Calculated properties

Calculations on one Kr atom in SiO2 with an amorphous structure with PBE0-D3(BJ) on r2SCAN+rVV10 geometries (remark: not checked against measurements; a learned potential made the glass) yield a median permeation barrier over 5 cells (highest point on the lowest-barrier path through the glass, relative to the free gas) of 1.62 eV and an activation energy for diffusion, from the most stable site to the top of the easiest path through the glass (median of 5 cells) of 1.88 eV.